barium stannate (No. 148), (11-20) slab, thickness t = 11.4 Å by DFT-PBEsol -> ionization potential 5.7 eV; vs experiment: BaSnO3 (Pm-3m): ionisation energy 7.01 eV
CoTeBr (C2/m), sheet, 2 layers by hybrid DFT (HSE06) -> electron affinity 4.1 eV
CoPd2Al3 (P4/mmm), (110) surface, 6.2 Å film by DFT (r2SCAN) (remark: doubtful: it includes the strain energy of another functional's geometry) -> surface energy γ 1.7 J/m2
MgZrSb2 (P-3m1), Cu substituting for Mg, 1 in 9 by r2SCAN+SOC -> electronic density of states near the Fermi level (within about 0.4 eV) 0.307 states/eV per atom
Mo5Ta2 (No. 166), neutral vacancy on the molybdenum sublattice (next to 10 Mo and 4 Ta), calculated in a cell of 28 atoms by r2SCAN+SOC -> electronic density of states near the Fermi level (within about 0.4 eV) 0.575 states/eV per atom
Al16Co15Ti (No. 225) by r2SCAN+rVV10 (remark: doubtful) -> electronic density of states near the Fermi level (within about 0.4 eV) 0.391 states/eV per atom, spin polarisation in the vicinity of the Fermi level 45.02 %, largest atomic spin magnetic moment 0.784 Bohr magnetons
NiRh4Si2 (No. 166), (10-11) slab, thickness t = 10.3 Å by DFT-PBEsol -> magnetization M 0.1 μ_B/atom
AuClCsF2 (No. 12), (100) slab, thickness t = 9.4 Å by DFT (r2SCAN) -> ionization potential 6.0 eV
CuMoTi (No. 129), (100) slab, thickness t = 4.7 Å by DFT (r2SCAN) -> mean nearest-neighbour distance 2.480 Å, height difference between the highest and lowest nuclei in the film 3.118 Å, smallest interatomic separation 2.300 Å
Ag6GaSn (No. 123) by HSEsol (remark: doubtful) -> electronic density of states near the Fermi level (within about 0.4 eV) 0.239 states/eV per atom
TiMo2Al8 (Cm), Mg substituting for Ti, 1 in 5 by r2SCAN+SOC -> electronic density of states near the Fermi level (within about 0.4 eV) 0.378 states/eV per atom
L12 Cu3Pd, (311) slab, thickness t = 5.5 Å by hybrid DFT (HSE06) (remark: doubtful: it includes the strain energy of another functional's geometry) -> surface energy γ 1.6 J/m2
rubidium hexaiodopalladate (No. 87), (101) slab, thickness t = 19.0 Å by LAK -> theoretical band-gap energy 0.6 eV
La5PSe4 (No. 139), neutral interstitial selenium, calculated in a cell of 30 atoms by DFT (r2SCAN) -> electronic density of states near the Fermi level (within about 0.4 eV) 0.513 states/eV per atom
NiPtSi4 (No. 123) by MACE-MPA-0 (machine-learned potential) -> G_VRH 26.13 GPa, VRH Young's modulus 73.93 GPa, mixing energy relative to NiSi2 and PtSi2 in the Fm-3m structure 14.79 meV atom⁻¹, Poisson's ratio (Hill) 0.414, longitudinal wave velocity of the polycrystalline aggregate 5.144 km s⁻¹, transverse sound velocity v_t of the polycrystalline aggregate 1.965 km s⁻¹
Cs2Fe4P3Sb (No. 38) by DFT (r2SCAN) (remark: doubtful: the cell and its end members may not have kept one structure) -> mixing energy relative to CsFe2P2 and CsFe2Sb2 in the I4/mmm structure 77.95 meV atom⁻¹